Simulation summary

Crystal  Space group  Theory  Remark  E_form [eV per atom]
Mg2P2Sr  #139  HSE06  -  -0.94
MoW  #11  PBEsol  -  0.00
Ag3Mg2Y  #123  r²SCAN  -  -0.23
BrClLuScSe2  #25  rVV10  -  -1.93
BaGa2SiZn  #119  SevenNet-0 (machine-learned potential)  -  -0.35
BaMoS4  I41/a  WC  doubtful: it includes the strain energy of another functional's geometry  -0.99
Ag2Ni3Y  #191  MACE-MPA-0 (machine-learned potential)  -  -0.09
La2IBr5  Cm  SevenNet-l3i5+D3(BJ) (machine-learned potential)  -  -2.21
In2Rh2Sn  #164  r2SCAN+SOC  -  -0.48
GaIn4P3Sb2  #160  PET-OMAD-S (machine-learned potential)  -  -0.09
Au2P2S3Se  #1  r2SCAN+D3(BJ)  -  -0.17
CaF6Ti  #225  HSE06  -  -3.83